Simulation summary

Task: estimate the mBEEF result for hexagonal Zr₄InB₂S (#187).
Answer: computed band gap 0.0 eV

Task: estimate the LDA result for monoclinic K₃BrCl₂F₆ (#12).
Answer: computed band gap 2.8 eV

Task: estimate the HSE06 result for monoclinic ordered Hg₀.₂₅Zn₀.₇₅S (#8) (1 GPa).
Answer: computed band gap 2.3 eV

Task: estimate the DD-RSH-CAM result for InGa2P3 (I-4m2) (-1.2% biaxial strain in the (001) plane).
Answer: computed band gap 2.1 eV